Computed values

Formula & System & Method & Shortest Nb–C separation, defect charge +1 [Å] & Displacement of Nb from the lattice site in charge state +1 [Å] & Shortest Nb–C separation, defect charge 0 [Å] & Displacement of Nb from the lattice site in charge state 0 [Å] & Shortest Nb–C separation, defect charge -1 [Å] & Displacement of Nb from the lattice site in charge state -1 [Å] \\
\hline
4H-CSi & Nb on the Si site, Wyckoff 2a site, 4-fold coordinated by C, mean neighbour distance 1.88 Å & DFT-HSE06 & 2.01 & 0.06 & 2.03 & 0.16 & 2.07 & 0.28 \\